tetragonal LaTaCo (space group P4/nmm); r2SCAN meta-GGA; reflectance at 450 nm 58 %; reflectance at 550 nm 52 %; reflectance at 633 nm 52 %; reflectance at 650 nm 52 %
VMoB3 (space group Cmcm); r2SCAN meta-GGA; reflectance at 450 nm 59 %; reflectance at 550 nm 58 %; reflectance at 633 nm 60 %; reflectance at 650 nm 60 %
orthorhombic TiPt<sub>2</sub>Zn<sub>2</sub> (space group Cmmm); r2SCAN meta-GGA; reflectance at 450 nm 44 %; reflectance at 550 nm 46 %; reflectance at 633 nm 54 %; reflectance at 650 nm 55 %
tetragonal NiPd<sub>2</sub>Zn (space group I4/mmm); r2SCAN meta-GGA; reflectance at 450 nm 60 %; reflectance at 550 nm 65 %; reflectance at 633 nm 63 %; reflectance at 650 nm 62 %
tetragonal TaNb<sub>14</sub>Sb (space group P4/mmm); r2SCAN meta-GGA; reflectance at 450 nm 54 %; reflectance at 550 nm 53 %; reflectance at 633 nm 60 %; reflectance at 650 nm 61 %
Sr3Ca2Mg (space group Cmmm); r2SCAN meta-GGA; reflectance at 450 nm 52 %; reflectance at 550 nm 61 %; reflectance at 633 nm 69 %; reflectance at 650 nm 69 %
monoclinic CuTe<sub>2</sub>Se<sub>2</sub> (space group C2/c); r²SCAN+rVV10; reflectance at 450 nm 53 %; reflectance at 550 nm 50 %; reflectance at 633 nm 50 %; reflectance at 650 nm 50 %
cubic Pd<sub>3</sub>Zn (space group Pm-3m); r2SCAN meta-GGA; reflectance at 450 nm 59 %; reflectance at 550 nm 63 %; reflectance at 633 nm 64 %; reflectance at 650 nm 63 %
AgAl4 (space group Immm); r2SCAN meta-GGA; reflectance at 450 nm 81 %; reflectance at 550 nm 80 %; reflectance at 633 nm 79 %; reflectance at 650 nm 80 %
rhombohedral Pd<sub>3</sub>AuAs<sub>8</sub> (space group R-3); r2SCAN meta-GGA; reflectance at 450 nm 58 %; reflectance at 550 nm 60 %; reflectance at 633 nm 58 %; reflectance at 650 nm 58 %
Pd3CdH (space group Pm-3m); r2SCAN meta-GGA; reflectance at 450 nm 57 %; reflectance at 550 nm 56 %; reflectance at 633 nm 53 %; reflectance at 650 nm 53 %
Pd2PtGa (space group P4/mbm); r2SCAN meta-GGA; reflectance at 450 nm 58 %; reflectance at 550 nm 60 %; reflectance at 633 nm 60 %; reflectance at 650 nm 60 %
tetragonal HfPtGa<sub>5</sub> (space group P4/mmm); r2SCAN meta-GGA; reflectance at 450 nm 57 %; reflectance at 550 nm 58 %; reflectance at 633 nm 63 %; reflectance at 650 nm 62 %
ScTi2W (space group P4/mmm); r2SCAN meta-GGA; reflectance at 450 nm 51 %; reflectance at 550 nm 51 %; reflectance at 633 nm 50 %; reflectance at 650 nm 50 %
orthorhombic TaVW<sub>14</sub> (space group Cmmm); r2SCAN meta-GGA; reflectance at 450 nm 52 %; reflectance at 550 nm 55 %; reflectance at 633 nm 57 %; reflectance at 650 nm 58 %
orthorhombic Hf<sub>4</sub>Ru<sub>3</sub>Pd (space group Pmmm); r2SCAN meta-GGA; reflectance at 450 nm 42 %; reflectance at 550 nm 46 %; reflectance at 633 nm 47 %; reflectance at 650 nm 48 %
tetragonal AgNiTe (space group P4/nmm); r2SCAN meta-GGA; reflectance at 450 nm 47 %; reflectance at 550 nm 41 %; reflectance at 633 nm 33 %; reflectance at 650 nm 32 %
tetragonal Ca<sub>2</sub>Pd<sub>3</sub>PtSn<sub>4</sub> (space group P-4m2); r2SCAN meta-GGA; reflectance at 450 nm 44 %; reflectance at 550 nm 63 %; reflectance at 633 nm 72 %; reflectance at 650 nm 72 %
tetragonal BaPt<sub>2</sub>GaGe (space group I4mm); r2SCAN meta-GGA; reflectance at 450 nm 37 %; reflectance at 550 nm 41 %; reflectance at 633 nm 64 %; reflectance at 650 nm 67 %
tetragonal CoPdAl<sub>2</sub> (space group P4/mmm); r2SCAN meta-GGA; reflectance at 450 nm 36 %; reflectance at 550 nm 34 %; reflectance at 633 nm 37 %; reflectance at 650 nm 39 %
Ba2Ir2Sn (space group C2/c); r2SCAN meta-GGA; reflectance at 450 nm 45 %; reflectance at 550 nm 48 %; reflectance at 633 nm 50 %; reflectance at 650 nm 50 %
tetragonal Rh<sub>8</sub>Sn (space group I4/mmm); r2SCAN meta-GGA; reflectance at 450 nm 71 %; reflectance at 550 nm 72 %; reflectance at 633 nm 74 %; reflectance at 650 nm 75 %
tetragonal YSc<sub>3</sub>Mg<sub>4</sub> (space group P4/mmm); r2SCAN meta-GGA; reflectance at 450 nm 53 %; reflectance at 550 nm 57 %; reflectance at 633 nm 56 %; reflectance at 650 nm 56 %
triclinic HgAsP (space group P-1); r²SCAN+rVV10; reflectance at 450 nm 48 %; reflectance at 550 nm 42 %; reflectance at 633 nm 40 %; reflectance at 650 nm 39 %
orthorhombic Ba<sub>3</sub>InAlSi<sub>2</sub> (space group Imm2); r2SCAN meta-GGA; reflectance at 450 nm 44 %; reflectance at 550 nm 41 %; reflectance at 633 nm 40 %; reflectance at 650 nm 40 %
hexagonal Ti<sub>6</sub>Ge<sub>2</sub>As (space group P-62m); r2SCAN meta-GGA; reflectance at 450 nm 46 %; reflectance at 550 nm 44 %; reflectance at 633 nm 60 %; reflectance at 650 nm 61 %
rhombohedral Sr<sub>2</sub>Ni<sub>2</sub>Cu<sub>15</sub> (space group R-3m); r2SCAN meta-GGA; reflectance at 450 nm 58 %; reflectance at 550 nm 63 %; reflectance at 633 nm 65 %; reflectance at 650 nm 66 %
tetragonal YPt<sub>2</sub>Cu<sub>2</sub> (space group I4/mmm); r2SCAN meta-GGA; reflectance at 450 nm 50 %; reflectance at 550 nm 51 %; reflectance at 633 nm 56 %; reflectance at 650 nm 57 %
monoclinic HfNb<sub>2</sub>Mo<sub>8</sub> (space group C2/m); r2SCAN meta-GGA; reflectance at 450 nm 58 %; reflectance at 550 nm 60 %; reflectance at 633 nm 60 %; reflectance at 650 nm 61 %
tetragonal AgSn<sub>3</sub>Te<sub>4</sub> (space group I4/mmm); r²SCAN+rVV10; reflectance at 450 nm 64 %; reflectance at 550 nm 66 %; reflectance at 633 nm 65 %; reflectance at 650 nm 64 %
rhombohedral Mg<sub>3</sub>HfRh<sub>4</sub> (space group R-3m); r2SCAN meta-GGA; reflectance at 450 nm 49 %; reflectance at 550 nm 50 %; reflectance at 633 nm 59 %; reflectance at 650 nm 60 %
monoclinic BaSn<sub>4</sub>Bi<sub>2</sub> (space group C2/m); r²SCAN+rVV10; reflectance at 450 nm 69 %; reflectance at 550 nm 69 %; reflectance at 633 nm 71 %; reflectance at 650 nm 71 %